near-interface V_O plus F for SiO2 on Si(001) (interface model 2), located in Si, interface 1 at a distance of 0.8 Å / r2SCAN meta-GGA (remark: one site in one model; not checked against measurements) / Eb (positive if bound) vs. F_i at a depth of 7.2 Å in Si, at EF = Ev(Si): 1.43 eV / binding energy relative to interstitial F at a depth of 7.2 Å in the Si (positive if bound) with the Fermi level at Si midgap: 1.43 eV / fluorine binding energy relative to its interstitial position 7.2 Å into the silicon (Fermi energy at the conduction-band minimum of Si, positive if favourable): 1.54 eV